First-principles data

| formula | system | method | remark | result |
|---|---|---|---|---|
| gas-phase reaction MoCl4(OiPr) → MoCl4 + OiPr | - | a collision-limit estimate on ωB97M-V//PBE0-D3(BJ) | not checked against measurements; unsure, as CCSD(T) disagrees | common logarithm of an upper bound on the high-pressure-limit rate constant in s⁻¹ at 200 °C -6.0; common logarithm of an upper bound on the high-pressure-limit rate constant in s⁻¹ at 300 °C -1.7; common logarithm of an upper bound on the high-pressure-limit rate constant in s⁻¹ at 400 °C 1.4 |
| gas-phase reaction ZnCl(iPr-amd) → ZnCl + iPr-amd | iPr-amd: N,N'-diisopropylacetamidinato | a collision-limit estimate on ωB97M-V//PBE0-D3(BJ) | not checked against measurements; unsure, as CCSD(T) disagrees | common logarithm of an upper bound on the high-pressure-limit rate constant in s⁻¹ at 200 °C -21.6; common logarithm of an upper bound on the high-pressure-limit rate constant in s⁻¹ at 300 °C -14.5; common logarithm of an upper bound on the high-pressure-limit rate constant in s⁻¹ at 400 °C -9.5 |
| gas-phase reaction [Ge(NEtMe)2]2 → 2 Ge(NEtMe)2 | - | a collision-limit estimate on r2SCAN-D4//PBE0-D3(BJ) | not checked against measurements | common logarithm of an upper bound on the high-pressure-limit rate constant in s⁻¹ at 200 °C 12.7 |
| gas-phase reaction MgCl(SH) → MgCl + SH | - | a collision-limit estimate on ωB97M-V//PBE0-D3(BJ) | not checked against measurements | common logarithm of an upper bound on the high-pressure-limit rate constant in s⁻¹ at 200 °C -22.2; common logarithm of an upper bound on the high-pressure-limit rate constant in s⁻¹ at 300 °C -15.4; common logarithm of an upper bound on the high-pressure-limit rate constant in s⁻¹ at 400 °C -10.6 |
| gas-phase reaction IrCp(CO)(PMe3) → IrCp(PMe3) + CO | - | a collision-limit estimate on PBE0-D3(BJ) | not checked against measurements | common logarithm of an upper bound on the high-pressure-limit rate constant in s⁻¹ at 200 °C -16.5; common logarithm of an upper bound on the high-pressure-limit rate constant in s⁻¹ at 300 °C -10.4; common logarithm of an upper bound on the high-pressure-limit rate constant in s⁻¹ at 400 °C -6.1 |
| gas-phase reaction BiH2(nPr) → BiH2 + nPr | - | a collision-limit estimate on ωB97M(2)//PBE0-D3(BJ) | not checked against measurements | common logarithm of an upper bound on the high-pressure-limit rate constant in s⁻¹ at 200 °C -3.1; common logarithm of an upper bound on the high-pressure-limit rate constant in s⁻¹ at 300 °C 0.8; common logarithm of an upper bound on the high-pressure-limit rate constant in s⁻¹ at 400 °C 3.4 |
| the gas-phase reaction Ga(Me-amd)3 → Ga(Me-amd)2 + Me-amd | Me-amd: N,N'-dimethylacetamidinato | a collision-limit estimate on r2SCAN-D4//PBE0-D3(BJ) | not checked against measurements | common logarithm of an upper bound on the high-pressure-limit rate constant in s⁻¹ at 200 °C -16.4; common logarithm of an upper bound on the high-pressure-limit rate constant in s⁻¹ at 300 °C -9.9; common logarithm of an upper bound on the high-pressure-limit rate constant in s⁻¹ at 400 °C -5.3 |
| the gas-phase reaction HfCl3(Me-amd) → HfCl2(Me-amd) + Cl | Me-amd: N,N'-dimethylacetamidinato | a collision-limit estimate on r2SCAN-D4//PBE0-D3(BJ) | not checked against measurements | common logarithm of an upper bound on the high-pressure-limit rate constant in s⁻¹ at 200 °C -38.8; common logarithm of an upper bound on the high-pressure-limit rate constant in s⁻¹ at 300 °C -29.1; common logarithm of an upper bound on the high-pressure-limit rate constant in s⁻¹ at 400 °C -22.4 |
| gas-phase reaction Mo(PF3)6 → Mo(PF3)5 + PF3 | - | a collision-limit estimate on ωB97M(2)//PBE0-D3(BJ) | not checked against measurements | common logarithm of an upper bound on the high-pressure-limit rate constant in s⁻¹ at 200 °C -0.4; common logarithm of an upper bound on the high-pressure-limit rate constant in s⁻¹ at 300 °C 3.3; common logarithm of an upper bound on the high-pressure-limit rate constant in s⁻¹ at 400 °C 5.9 |
| gas-phase reaction BiH2(hmds) → BiH2 + hmds | hmds: bis(trimethylsilyl)amido | a collision-limit estimate on r2SCAN-D4//PBE0-D3(BJ) | not checked against measurements | common logarithm of an upper bound on the high-pressure-limit rate constant in s⁻¹ at 200 °C -4.1; common logarithm of an upper bound on the high-pressure-limit rate constant in s⁻¹ at 300 °C 0.0; common logarithm of an upper bound on the high-pressure-limit rate constant in s⁻¹ at 400 °C 2.8 |
| gas-phase reaction Sc(SiH3)Cl2 → ScCl2 + SiH3 | - | a collision-limit estimate on PBE0-D3(BJ) | not checked against measurements | common logarithm of an upper bound on the high-pressure-limit rate constant in s⁻¹ at 200 °C -7.6; common logarithm of an upper bound on the high-pressure-limit rate constant in s⁻¹ at 300 °C -3.3; common logarithm of an upper bound on the high-pressure-limit rate constant in s⁻¹ at 400 °C -0.3 |
| gas-phase reaction TiI(OMe)3 → Ti(OMe)3 + I | - | a collision-limit estimate on ωB97M(2)//PBE0-D3(BJ) | not checked against measurements | common logarithm of an upper bound on the high-pressure-limit rate constant in s⁻¹ at 200 °C -12.8; common logarithm of an upper bound on the high-pressure-limit rate constant in s⁻¹ at 300 °C -7.3; common logarithm of an upper bound on the high-pressure-limit rate constant in s⁻¹ at 400 °C -3.4 |
| gas-phase reaction InMe2(acac) → InMe2 + acac | acac: acetylacetonato | a collision-limit estimate on PBE0-D3(BJ) | not checked against measurements | common logarithm of an upper bound on the high-pressure-limit rate constant in s⁻¹ at 200 °C -22.2; common logarithm of an upper bound on the high-pressure-limit rate constant in s⁻¹ at 300 °C -14.7; common logarithm of an upper bound on the high-pressure-limit rate constant in s⁻¹ at 400 °C -9.5 |
| gas-phase reaction SnCl2(NMe3) → SnCl2 + NMe3 | - | a collision-limit estimate on ωB97M-V//PBE0-D3(BJ) | not checked against measurements | common logarithm of an upper bound on the high-pressure-limit rate constant in s⁻¹ at 200 °C 6.1; common logarithm of an upper bound on the high-pressure-limit rate constant in s⁻¹ at 300 °C 8.2; common logarithm of an upper bound on the high-pressure-limit rate constant in s⁻¹ at 400 °C 9.7 |
| gas-phase reaction GeCl3(OEt) → GeCl3 + OEt | - | a collision-limit estimate on PBE0-D3(BJ) | not checked against measurements | common logarithm of an upper bound on the high-pressure-limit rate constant in s⁻¹ at 200 °C -16.8; common logarithm of an upper bound on the high-pressure-limit rate constant in s⁻¹ at 300 °C -10.3; common logarithm of an upper bound on the high-pressure-limit rate constant in s⁻¹ at 400 °C -5.8 |
| the gas-phase reaction TeCl(SMe) → TeCl + SMe | - | a collision-limit estimate on PBE0-D3(BJ) | not checked against measurements; spin-orbit coupling is treated only roughly | common logarithm of an upper bound on the high-pressure-limit rate constant in s⁻¹ at 200 °C -6.9; common logarithm of an upper bound on the high-pressure-limit rate constant in s⁻¹ at 300 °C -2.7; common logarithm of an upper bound on the high-pressure-limit rate constant in s⁻¹ at 400 °C 0.2 |
| gas-phase reaction TeHMe → TeMe + H | - | a collision-limit estimate on ωB97M(2)//PBE0-D3(BJ) | not checked against measurements; spin-orbit coupling is treated only roughly | common logarithm of an upper bound on the high-pressure-limit rate constant in s⁻¹ at 200 °C -13.8; common logarithm of an upper bound on the high-pressure-limit rate constant in s⁻¹ at 300 °C -8.6; common logarithm of an upper bound on the high-pressure-limit rate constant in s⁻¹ at 400 °C -5.0 |
| gas-phase reaction BF3(OH2) → BF3 + H2O | - | a collision-limit estimate on ωB97M-V//PBE0-D3(BJ) | not checked against measurements | common logarithm of an upper bound on the high-pressure-limit rate constant in s⁻¹ at 200 °C 12.9 |
| the gas-phase reaction Si(nPr)(OMe)3 → Si(nPr)(OMe)2 + OMe | - | a collision-limit estimate on ωB97M(2)//PBE0-D3(BJ) | not checked against measurements | common logarithm of an upper bound on the high-pressure-limit rate constant in s⁻¹ at 200 °C -37.0; common logarithm of an upper bound on the high-pressure-limit rate constant in s⁻¹ at 300 °C -27.1; common logarithm of an upper bound on the high-pressure-limit rate constant in s⁻¹ at 400 °C -20.2 |
| the gas-phase reaction PbMe2 → PbMe + Me | - | a collision-limit estimate on ωB97M(2)//PBE0-D3(BJ) | not checked against measurements; spin-orbit coupling is treated only roughly | common logarithm of an upper bound on the high-pressure-limit rate constant in s⁻¹ at 200 °C -3.1; common logarithm of an upper bound on the high-pressure-limit rate constant in s⁻¹ at 300 °C 0.5; common logarithm of an upper bound on the high-pressure-limit rate constant in s⁻¹ at 400 °C 3.0 |
| gas-phase reaction Bi(SiH3)3 → Bi(SiH3)2 + SiH3 | - | a collision-limit estimate on ωB97M-V//PBE0-D3(BJ) | not checked against measurements | common logarithm of an upper bound on the high-pressure-limit rate constant in s⁻¹ at 200 °C -6.3; common logarithm of an upper bound on the high-pressure-limit rate constant in s⁻¹ at 300 °C -2.0; common logarithm of an upper bound on the high-pressure-limit rate constant in s⁻¹ at 400 °C 1.0 |
| gas-phase reaction MnCp(CO)2(NCMe) → MnCp(CO)(NCMe) + CO | NCMe: acetonitrile | a collision-limit estimate on PBE0-D3(BJ) | not checked against measurements | common logarithm of an upper bound on the high-pressure-limit rate constant in s⁻¹ at 200 °C 2.1; common logarithm of an upper bound on the high-pressure-limit rate constant in s⁻¹ at 300 °C 5.2; common logarithm of an upper bound on the high-pressure-limit rate constant in s⁻¹ at 400 °C 7.3 |
| gas-phase reaction ScCl3(NH2Me) → ScCl3 + MeNH2 | - | a collision-limit estimate on PBE0-D3(BJ) | not checked against measurements | common logarithm of an upper bound on the high-pressure-limit rate constant in s⁻¹ at 200 °C -0.4; common logarithm of an upper bound on the high-pressure-limit rate constant in s⁻¹ at 300 °C 2.8; common logarithm of an upper bound on the high-pressure-limit rate constant in s⁻¹ at 400 °C 5.0 |
| gas-phase reaction LaCp2(vinyl) → LaCp2 + vinyl | - | a collision-limit estimate on ωB97M-V//PBE0-D3(BJ) | not checked against measurements | common logarithm of an upper bound on the high-pressure-limit rate constant in s⁻¹ at 200 °C -19.3; common logarithm of an upper bound on the high-pressure-limit rate constant in s⁻¹ at 300 °C -12.7; common logarithm of an upper bound on the high-pressure-limit rate constant in s⁻¹ at 400 °C -8.1 |